hybrid DFT (HSE06) gives CaBiSbTiO6 [R3] (remark: doubtful: it includes the strain energy of another functional's geometry) an energy of mixing ΔE_mix (reference states: CaBi2TiO6 and CaSb2TiO6, both in space group R3) of 32.08 meV atom⁻¹.